Computed values

1. HNb (space group R-3m), (0001) surface plane: r2SCAN+D4 electron work function 4.1 eV
2. AlMo10Re3 (space group P4/mmm), (107) surface plane: r²SCAN electron work function 4.7 eV
3. CaCoGdNi3 (space group R3m), (11-20) surface plane: r²SCAN electron work function 3.2 eV
4. Ge3Sc (space group Pm-3m), (111) surface plane: r²SCAN electron work function 4.1 eV
5. B12Th (space group Fm-3m), (110) surface plane: r²SCAN electron work function 3.5 eV
6. Sc4Zr5 (space group R-3m), (11-26) surface: r²SCAN electron work function 3.2 eV
7. Y5N3S2 (space group R-3m), (10-17) surface: r²SCAN electron work function 2.4 eV
8. F24Ge4Hg9Sc2 (space group P-3), (0001) surface plane: r2SCAN+D4 electron work function 3.5 eV